Calculations on the (010) surface of ScAgF4 (P21/c) (5.2 Å film) with DFT-r2SCAN yield an electron affinity χ of 3.12 eV.
Calculations on a substitutional Cd impurity at the In site (Cd_{In}) (site 3 of 3) in AlIn6PSb6 (P1, #1) (1 in every 12 substituted) with DFT-PBEsol yield an a-axis length of 6.345 Å, a length of lattice vector b of 7.784 Å, a c-axis length of 10.04 Å, a mean dopant–neighbour distance over the 4 closest atoms of 2.770 Å and a relative change in volume per atom of -0.807 %.
With SevenNet-0 (machine-learned potential), we obtain for CuCdSr4P2As2 (Cm, #8) a shear sound speed (polycrystalline) of 2.053 km/s and a Debye temperature derived from elastic moduli of 225.4 K.
Calculations on a (101)-oriented Ga4NiTi5 surface (P4/mmm, #123) (11.0 Å slab) with r²SCAN+rVV10 (remark: doubtful) yield a workfunction of 4.20 eV.
With DFT (LDA), we obtain for BiSb2GaTe6 (Cm, #8) (remark: doubtful: the average over energy may be far from the value at the Fermi level itself, and can even change the other way) a density of states N(E) averaged over approximately E_F ± 0.4 eV of 0.350 states/eV per atom.
Calculations on a neutral Ni vacancy (site 2 of 2) in CrRhNi2 (F222) (32-atom cell) with DFT-PBEsol (remark: doubtful) yield a total spin magnetic moment of the cell of 0.000 μ_B.
With DFT-r2SCAN, we obtain for a substitutional Fe impurity at the Ta site (Fe_{Ta}) in PtTaS2Se2 (P3m1, #156) (1 in every 4 substituted) a density of states N(E) averaged over approximately E_F ± 0.4 eV of 0.182 states/eV per atom.
Calculations on the (001) surface of Ru5Rh (C2/m) (8.5 Å film) with DFT-HSE06 yield a calculated energy gap of 0.00 eV.
Calculations on a substitutional Ta impurity at the Ca site (Ta_{Ca}) in PtCaGe (P213, #198) (1 in every 8 substituted) with DFT-PBEsol yield a substitution energy of 2.43 eV.
Calculations on a substitutional Ir impurity at the Si site (Ir_{Si}) (site 2 of 2) in β-FeSi2 (1 in every 16 substituted) with BEEF-vdW (remark: doubtful: it includes the strain energy of another functional's geometry) yield a substitution energy of 1.92 eV.
With DFT-PBEsol, we obtain for a (11-20)-oriented Al4Ag3 surface (R-3m, #166) (5.9 Å slab) (remark: doubtful: the cells may differ in a second way, such as a distortion that only some of them made, so their differences needn't come from the stated change) a workfunction of 4.41 eV.
With DFT-HSE06, we obtain for a (110)-oriented Ta2Ca2O7 surface (C2/m, #12) (5.4 Å slab) a calculated direct band gap of 5.429 eV.
Calculations on a substitutional As impurity at the P site (As_{P}) (site 7 of 7) in Ga3In4P7 (R3m, #160) (1 in every 21 substituted) with DFT-PBEsol (remark: doubtful: it relaxed to a cell whose proportions differ from the given one's by over 8%) yield a substitution energy of 0.16 eV.
With DFT-r2SCAN, we obtain for NpS2 (P4/nmm, #129) a density of states N(E) averaged over approximately E_F ± 0.4 eV of 0.889 states/eV per atom, a spin polarization near the Fermi level of 74.13 % and a highest spin magnetic moment among all atomic sites of 3.665 μ_B.
With DFT-PBEsol, we obtain for Pd2Ru6Cr (Immm, #71) an average distance d_avg from Pd to the 12 nearest atoms of 2.694 Å.
Calculations on Ni2PdIrTa4Si8 (Cm, #8) with DFT-r2SCAN yield a calculated density of 9.772 g/cm^3, a mean distance to the closest neighbouring atom of 2.438 Å, an a-axis length of 11.88 Å, a length of lattice vector b of 5.879 Å, a c-axis length of 8.897 Å and a conventional-cell β of 131.8 °.
Calculations on a neutral Mo vacancy (V_{Mo}) in MoHfO4 (Cmmm, #65) (supercell size: 24 atoms) with DFT-PBEsol yield a density of states N(E) averaged over approximately E_F ± 0.4 eV of 0.240 states/eV per atom, a spin polarization near the Fermi level of 55.48 %, a total spin magnetic moment of the cell of 1.999 μ_B and a highest spin magnetic moment among all atomic sites of 1.006 μ_B.
Calculations on neutral B in an interstitial position (B_{i}) in ZnPd14Sc (P4/mmm, #123) (32-atom supercell, elemental reference states) with PET-OMat-S (machine-learned potential) yield a defect formation energy of -1.10 eV.
With DD-RSH-CAM, we obtain for neutral interstitial Mg (Mg_{i}) in MoMg3O6 (R-3, #148) (supercell size: 40 atoms) a calculated energy gap between occupied and unoccupied states of 3.092 eV, a total spin magnetic moment of the cell of 2 μ_B and a highest spin magnetic moment among all atomic sites of 0.852 μ_B.
With DFT-PBEsol, we obtain for a substitutional Co impurity at the Pt site (Co_{Pt}) in AlGaPt2Sr (I-4m2, #119) (1 in every 10 substituted) a density of states N(E) averaged over approximately E_F ± 0.4 eV of 0.509 states/eV per atom.
Calculations on the (101) surface of Sc3Rh2Al (P4/mmm) (12.3 Å film) with DFT-HSE06 yield a calculated energy gap of 0.00 eV.
Calculations on Pd2Co5Fe7 (P4/mmm, #123) with DFT-PBEsol yield a second-order elastic constant C13 of 183.7 GPa, a second-order elastic constant C33 of 275.9 GPa, a second-order elastic constant C44 of 128.0 GPa, a highest spin magnetic moment among all atomic sites of 2.874 μ_B and a Poisson's ratio ν_H in the Hill approximation of 0.313.
Calculations on the (010) surface of Y3RhNi (P21/m) (3.9 Å film) with DFT-HSE06 (remark: doubtful: it includes the strain energy of another functional's geometry) yield a surface energy per unit area of 1.00 J/m^2.
With HSE12s, we obtain for Ti4BaO6 (P4/mmm, #123) a density of states N(E) averaged over approximately E_F ± 0.4 eV of 0.332 states/eV per atom.